First-principles data

formula, symmetry, case, method, remark, highest optical phonon frequency at Γ [cm⁻¹]
Cu3Al, I4/mmm, on the lattice of Co3Al, r2SCAN, without LO-TO splitting, 339